DFT results

Q: What does r²SCAN give for TbBi2O4I [P4/mmm]?
A: The square root of the per-axis mean-square displacement (MSD) of Tb at 298 K is 0.077 angstrom, the square root of the per-axis mean-square displacement (MSD) of Bi at 298 K is 0.076 angstrom, the square root of the per-axis mean-square displacement (MSD) of O at 298 K is 0.085 angstrom and the square root of the per-axis mean-square displacement (MSD) of I at 298 K is 0.116 angstrom.

Task: estimate the r²SCAN result for AgCu2PSe4 [I-42m].
Answer: square root of the per-axis mean-square displacement (MSD) of Ag at 298 K 0.179 angstrom, square root of the per-axis mean-square displacement (MSD) of Cu at 298 K 0.149 angstrom, square root of the per-axis mean-square displacement (MSD) of P at 298 K 0.095 angstrom and square root of the per-axis mean-square displacement (MSD) of Se at 298 K 0.117 angstrom